Calculated properties

Within r2SCAN on HSE06 geometries, Ba on Hf's site next to a vacancy of O in monoclinic HfO2 [P21/c] (charge -1, spin 1/2, on the O site with 3 Hf at a mean 2.08 Å, about C1 symmetry, nucleus: Hf with 7 O at 2.03 to 2.26 Å, 3.5 Å from the atom with the most spin) (remark: hardly checked against measurements for such a metal; the orbital term is left out, and may be large; the isotropic part lacks core polarization) is found to have an isotropic hyperfine coupling constant of ¹⁷⁷Hf of 17.8 MHz and a ¹⁷⁷Hf anisotropic hyperfine parameter b (A∥ = a + 2b) of 0.74 MHz.
Within HSE06 on r2SCAN geometries, an O atom (bonded to 3 In; to 4 In without the defect; 1.76 Å from the defect) at an O vacancy (charge +2; the missing O was bonded to 3 In; nearest metals In at 1.9 Å, In at 2.1 Å, In at 3.0 Å, In at 3.6 Å and In at 3.7 Å) in a-In-Zn-O (cation ratio In:Zn = 5:1) (remark: such values missed their lab check; a learned potential made the glass; includes a lasting rearrangement of the glass) is found to have a C_Q(¹⁷O) of 6.39 MHz.
a Si vacancy with added 3 H near the interface of nitrided SiO2 on 4H-SiC(11-20) (2.2 Å into the 4H-SiC from interface 1) was studied in r²SCAN (remark: one site in one model; the defect moves or rebonds away from this site; includes a wider rearrangement of the stack; not checked against measurements), where its binding energy (positive if bound) relative to 3 separate atoms of interstitial H 6.8 Å into the 4H-SiC (Fermi level at mid-gap of 4H-SiC) equals 12.08 eV.
Within r2SCAN on r2SCAN+rVV10 geometries, a C atom (in C2H5Zn; bonded to 2 H, C and Zn) of the adsorbed product of the step O-H* + ZnEt2 → O-ZnEt* + C2H6 on hydroxylated rutile SnO2(110) with surface densities of 4.7 terminal and 4.7 bridging OH per nm² (adsorption density 0.78 nm⁻²) (remark: the product may have lower forms) is found to have a Bader charge on C in the ground state of -0.24 e, an atoms-in-molecules (AIM) charge on C with the core vacancy present and its charge counted of -1.13 e and a Bader electron gain ΔN of the adsorbate in response to core ionization (overestimates the transferred charge) of 0.18.
Within HSE06 on r2SCAN geometries, an O atom (bonded to 4 In; to 3 In without the defect; 3.27 Å from the defect) at an O vacancy (charge 0; the missing O was bonded to 2 In and 1 Ga; nearest metals In at 1.7 Å, Ga at 1.8 Å, In at 2.6 Å, Zn at 3.7 Å and Ga at 3.8 Å) in amorphous In-Ga-Zn-O (In:Ga:Zn = 10:1:1) (remark: such values missed their lab check; a learned potential made the glass) is found to have a C_Q(¹⁷O) of 5.93 MHz.
Within HISS, Pt on Ge's site in rutile GeO2 [P42/mnm] (net spin 1 μB at charge +1 and 0 μB at charge 0) (remark: such values missed their lab check) is found to have a ΔE_rel at q = +1, initial geometry q = 0 of 0.77 eV, a mean number of phonons emitted (Huang–Rhys factor) on relaxing in charge state +1 from the charge 0 geometry of 10, a ħω_eff, charge state q = +1, along the +1/0 configuration coordinate of 70 meV, a ΔE_rel at q = 0, initial geometry q = +1 of 0.82 eV, a mean number of phonons emitted (Huang–Rhys factor) on relaxing in charge state 0 from the charge +1 geometry of 10 and a ħω_eff, charge state q = 0, along the +1/0 configuration coordinate of 73 meV.
Within optB88-vdW//rev-vdW-DF2, the reaction iPr-dad* → CH3CH(CH3)NCHCHNC(CH3)CH3* + H* on Ni(111) (iPr-dad: 1,4-diisopropyl-1,4-diazabutadiene) (remark: the same calculation in rev-vdW-DF2 missed its lab check) is found to have an activation barrier relative to the adsorbed reactant of 0.82 eV and a transition-state energy relative to the gas-phase reactant of -1.83 eV.
A Ga atom (neighbours O at 1.82, 1.85, 1.85 and 1.90 Å; nearest metal Zn at 2.89 Å; 4.85 Å from the defect) at an O vacancy with one H 3.0 Å away (charge 0; as H on metal; the missing O was bonded to 2 In and 2 Zn; the metals nearest to the vacant site are In at 1.8 Å, Zn at 2.1 Å, Zn at 2.1 Å, Zn at 2.5 Å and Zn at 3.4 Å) in amorphous In-Ga-Zn oxide (In:Ga:Zn = 2:1:3) was studied in r²SCAN (remark: a learned potential made the glass; the structure isn't a minimum in HSE06; this form is never the stable one in HSE06), where its N_s↑ − N_s↓ in the atom's PAW sphere equals 0.003 electrons, its atomic p spin population (PAW sphere) equals 0.002 electrons and its on-site d spin population (PAW sphere) equals 0.001 electrons.
Cu(P(CH3)3)Cp adsorbed on Al/Cu-terminated θ-CuAl2(101) was studied in detailed balance with unit sticking on rev-vdW-DF2 (remark: this method missed its lab check on binding energies; a bond is so stretched that an adsorbate may be little more than its pieces; some starts fell apart, so it may be short-lived), where its log₁₀ of the desorption rate coefficient in s⁻¹ at 200 °C equals 0.1, its log₁₀ of the desorption rate coefficient in s⁻¹ at 300 °C equals 3.1 and its log₁₀ of the desorption rate coefficient in s⁻¹ at 400 °C equals 5.2.
Within r2SCAN+rVV10//rev-vdW-DF2, the reaction Al(C2H5)3Cl* → Al(C2H5)2Cl* + C2H5* on Al-terminated NiAl(100) (remark: the same calculation in rev-vdW-DF2 missed its lab check) is found to have an activation barrier relative to the adsorbed reactant of 0.43 eV.
Within optB88-vdW//rev-vdW-DF2, the reaction SiH2I2* → SiH2I* + I* on Ni/Si-terminated NiSi(111) precovered with 1.9 (EtCp) per nm² (periodic surface cell of 1.54 square nanometres) (remark: the same calculation in rev-vdW-DF2 missed its lab check on clean surfaces' barriers) is found to have an activation barrier relative to the adsorbed reactant of 0.00 eV, a reverse activation energy relative to the separately adsorbed products of 1.53 eV and a transition-state energy relative to the gas-phase reactant of -0.93 eV.
H3PO4 cleavage of the Si-O bond of Si(CH2Cl)(CH3)2-OSiH3, a cluster model of a silylated oxide or low-k film, in water (with 3 extra water molecules treated explicitly, 1 mol L⁻¹ etchant, direct pathway involving no adduct) was studied in ωB97M-V/SMD//B3LYP-D4 (remark: this method missed its lab check), where its Gibbs free energy barrier at 25 °C (largest rise from the reactants or any preceding minimum) equals 103.0 kJ/mol, its base-10 logarithm of the per-bond Eyring rate in s⁻¹ at 25 °C and an etchant concentration of 1 mol L⁻¹ equals -5.2 and its log_10 of the per-bond second-order Eyring rate constant (M⁻¹ s⁻¹) at 25 °C in the dilute limit equals -5.2.
Within HSE06 on r2SCAN+rVV10 geometries, a free-standing (011) slab of polar orthorhombic (Pca21) Hf0.5Zr0.5O2 with 8 cation layers (polar c axis, alternate Hf and Zr layers, O-rich positive face and O-poor negative face, 1 O²⁻ added and 1 O²⁻ removed respectively per 37 Å² cell) (remark: not checked against measurements; includes the effect of the field from its faces' net charge; the bare film is only metastable; it may have no barrier to the lower form; only metastable) is found to have a ΔE per added surface charge pair vs. the bare slab (ΔE < 0 is favorable) of 0.212 eV.
Within r2SCAN+rVV10//rev-vdW-DF2, the elementary step RhF6* → RhF5* + F* on CH3-covered Rh(111) with 6.0 preadsorbed CH3 per nm² (periodic surface cell of 1.01 square nanometres) (remark: the same calculation in rev-vdW-DF2 missed its lab check on clean surfaces' barriers; the search may have missed a lower arrangement of the layer; any barrier to entering the layer is left out; the slab's lower magnetic state isn't used) is found to have a transition-state energy relative to the gas-phase reactant of -5.12 eV.
the aqueous oxidation of the Ga-As bond of Ga(OH)2(H2O)-AsH2 (a cluster model of GaAs) by HO2⁻ (3 further explicit waters, etchant at 1 mol/L, multistep oxidation) was studied in ωB97M-V/C-PCM//B3LYP-D4 (remark: this method missed its lab check; probably too high, as this functional overestimates saddles with a long O-O bond; the metal has fewer neighbors than in many solids, so may react far more easily than its film; the metal may hold too few waters; ωB97M-V's barriers on metals are below measured ones), where its Δ‡G at 25 °C (greatest increase from the reactants or any preceding local minimum, counting those off the path) equals 108.1 kJ/mol.
Within r²SCAN, an In atom (bonded to 6 O; 3.71 Å from the defect) at interstitial H (charge -1; as H on metal; nearest metals In at 1.7 Å, Ga at 2.6 Å, In at 2.8 Å, In at 3.0 Å and In at 3.4 Å) in a-In-Ga-O (cation ratio In:Ga = 2:1) (remark: not checked against measurements; a learned potential made the glass; usually not the lowest form at this charge; includes a lasting rearrangement of the glass; without the cell's charged background, about 0.2 eV higher per unit of positive charge; with the core hole its sign may differ) is found to have an initial-state contribution to the In 1s binding energy shift from the average over In atoms in the defect-free film of -0.28 eV and an In 1s binding energy shift in the initial-state approximation, relative to the same atom without the defect of 0.07 eV.
Within HSE06 on r2SCAN geometries, a-Ga-Zn-O (cation ratio Ga:Zn = 1:2) (defectless) (remark: such values missed their lab check; a learned potential made the glass) is found to have a ¹⁷O NMR quadrupolar coupling C_Q (mean absolute value, averaged over 7 melt-quench models) of 3.81 MHz, an average magnitude of the ¹⁷O quadrupole coupling constant C_Q, lowest of 7 melt-quenched structures of 3.74 MHz, an average absolute oxygen-17 quadrupole coupling constant C_Q (largest of 7 quenched samples) of 4.01 MHz, a 1σ sample-to-sample spread in the mean absolute ¹⁷O quadrupolar coupling constant C_Q across 7 quenched samples of 0.09 MHz, a mean size of the quadrupole coupling C_Q of ⁶⁷Zn, mean over 7 quenched samples of 23.8 MHz and a mean size of the quadrupole coupling C_Q of ⁶⁷Zn, lowest of 7 quenched samples of 22.1 MHz.
Within HSE, Sn_Ga near the a-SiO2/a-InGaZnO4 interface (model 2) (within a-InGaZnO4, 4.8 Å beyond interface 1, first shell of 5 O) (remark: one site in one model; shallow levels aren't counted) is found to have a Fermi-level-independent charge state in the band gap of amorphous InGaZnO4 of 1 e.
A Zn atom (bonded to 4 O; to 5 O without the defect; 2.35 Å from the defect) at an O vacancy (charge 0; the missing O was bonded to 2 Ga and 2 Zn; nearest metals Ga at 1.2 Å, Ga at 1.6 Å, Zn at 2.4 Å, Zn at 2.4 Å and Zn at 3.4 Å) in a-Ga-Zn-O (cation ratio Ga:Zn = 1:1) was studied in HSE06 on r2SCAN geometries (remark: such values missed their lab check; a learned potential made the glass), where its ⁶⁷Zn quadrupole coupling C_Q (eQV_zz/h) equals 16.1 MHz.
Within HSE, Pt(Sr) in cubic perovskite SrTiO3 (remark: this charge state isn't settled) is found to have a nearest-neighbour Pt–O distance, charge state 0 of 2.02 Å and a distance of the Pt atom from the lattice site, charge 0 of 1.58 Å.
thermal ALD of RhAl on Al/Rh-terminated RhAl(110) from [RhCl(PF3)2]2, then AlH3(N(CH3)3) (doses: 10 Pa for 2 s then 100 Pa for 10 s, with 5 s purges) was studied in a mean-field microkinetic model on optB88-vdW//rev-vdW-DF2 (worse than guessing on published processes) (remark: this model missed its lab check; growth from the precursor alone may be false; unlimited, CVD-like growth from an endless supply of gas, off the film's composition, with solid Rh2P favoured; the amount may depend on the film's assumed reach; the co-reactant alone keeps depositing its own metal), where its net growth per cycle of aluminum at a deposition temperature of 300 °C equals 3.9e+06 atoms/nm² and its net growth per cycle of rhodium at a deposition temperature of 300 °C equals 58 atoms/nm².
Within LAK on r2SCAN geometries, an O atom (bonded to 1 In, 1 Ga and 1 Zn; 3.66 Å from the defect) at interstitial H (charge -1; as a hydroxyl; nearest metals Zn at 2.6 Å, In at 2.7 Å, Ga at 3.4 Å, Ga at 3.5 Å and Zn at 3.6 Å) in InGaZnO4 (amorphous, low density, 5.24 g/cm³) (remark: such values missed their lab check; a learned potential made the glass; metals trap two of the electrons, and in HSE06 such forms are almost never as stable as charge +1; includes a lasting rearrangement of the glass) is found to have a C_Q(¹⁷O) of 2.14 MHz.
Within r²SCAN, an O atom (bonded to 2 In and 1 Ga; to 3 In and 1 Ga without the defect; 3.00 Å from the defect) at interstitial H (charge -1; as a hydroxyl; nearest metals Ga at 2.3 Å, Ga at 2.4 Å, In at 2.8 Å, In at 3.0 Å and In at 3.1 Å) in amorphous In-Ga oxide (In:Ga = 3:1) (remark: not checked against measurements; a learned potential made the glass; it may ionize in a larger cell; metals trap two of the electrons, and in HSE06 such forms are almost never as stable as charge +1; without the cell's charged background, about 0.2 eV higher per unit of positive charge; with the core hole its sign may differ) is found to have an initial-state contribution to the O 1s binding energy shift from the average over O atoms in the defect-free film of -0.42 eV and an O 1s binding energy shift in the initial-state approximation, relative to the same atom without the defect of -0.17 eV.
A Ga atom (bonded to 4 O; 2.64 Å from the defect) at interstitial H (charge -1; as a hydroxyl; nearest metals Ga at 2.4 Å, Ga at 2.6 Å, Zn at 2.7 Å, Ga at 3.0 Å and Ga at 3.2 Å) in a-Ga-Zn-O (cation ratio Ga:Zn = 5:1) was studied in LAK on r2SCAN geometries (remark: such values missed their lab check; a learned potential made the glass; metals trap two of the electrons; includes a lasting rearrangement of the glass; the sign means little, as η is near 1), where its gallium-71 quadrupolar coupling C_Q equals -13.0 MHz.